First-principles data

Q: What does r2SCAN+rVV10 give for a surface In atom (bonded to 5 O, and to Cl of the adsorbate; 1.3 Å below the adsorbate-free surface's top heavy atom) beside reacted SiMe3Cl (split into C3H9FSi (with F from the slab, with no bond to the surface) and Cl (on In)) on fluorinated bixbyite In2O3(111) surface (3.4 bridging F/nm²) (surface coverage 0.56 nm⁻²) (remark: other products may be lower)?
A: The min. In-O bond distance is 2.12 angstrom, the maximum In–O bond length is 2.27 angstrom and the interatomic distance of the In-Cl bond (substrate to adsorbate) is 2.75 angstrom.